DFT (PBEsol) run on WC-type VN(11-20) slab, 8.1-Å-thick slab finished: mean NN distance = 1.978 Å, film thickness measured between the outermost atomic centers = 6.579 Å, minimum nearest-neighbour distance = 1.889 Å
PET-OMat-S (machine-learned potential) run on Janus PtSSe (space group P3m1), sheet, 1 layer (remark: doubtful: it includes the strain energy of another functional's geometry) finished: formation energy per atom = -0.37 eV atom⁻¹
rSCAN run on wurtzite AlSb(11-20) slab (space group P63mc), 8.7-Å-thick slab finished: E_surf = 0.57 J/m^2
DFT (PBEsol) run on MoGeSi(100) slab (space group I4mm), 11.4-Å-thick slab finished: mean NN distance = 2.586 Å, film thickness measured between the outermost atomic centers = 9.859 Å, minimum nearest-neighbour distance = 2.512 Å
DFT (PBE) run on InBPSb (space group P3m1) finished: average volume per atom = 22.3 Å^3/atom
HSE06@PBE run on La5YO9 (space group Cm) finished: calculated largest energy gap near the Fermi level = 5.744 eV, calculated electronic gap between occupied and empty levels = 5.744 eV
MACE-MPA-0 (machine-learned potential) run on gadolinium europium oxide GdEuO2 (space group R3m) finished: formation energy per atom = -2.94 eV atom⁻¹
rev-vdW-DF2 run on MgCuAs (space group P4/nmm), (001) surface, 12.5 Å film finished: density of electronic states g(E) within roughly 0.2 eV on either side of the Fermi level = 0.087 states/eV per atom
r2SCAN meta-GGA run on magnesium zinc selenide MgZnSe2 (space group P4/mmm), (110) facet, 10.9-Å-thick slab finished: E_vac − E_VBM = 5.34 eV
RPBE+D3 run on InSbTe3 (space group R3m) (remark: doubtful) finished: density of electronic states g(E) within roughly 0.2 eV on either side of the Fermi level = 0.153 states/eV per atom
DFT (PBE) run on SbI3, ultrathin sheet finished: CBM depth below vacuum = 4.03 eV
DFT (PBEsol) run on tungsten molybdenum silicide W2MoSi6 (space group C2/m), (100) facet, 3.9-Å-thick slab finished: E_surf = 2.52 J/m^2